First-principles data

compound	case	method	remark	Bader charge of Xe [e]	largest displacement of an atom of the glass [Å]	strain energy of the glass [eV]
TiSi2O6 (amorphous)	one Xe atom, at one cell's bottleneck, in a ring of 2 Ti, 5 Si and 7 O atoms, centred 1.53 Å from the nearest atom of the undisturbed glass, closest contact Xe to Ti 2.74 Å, at the transition state	r2SCAN+rVV10	a learned potential made the glass; bonds of the glass change	0.14	1.48	1.91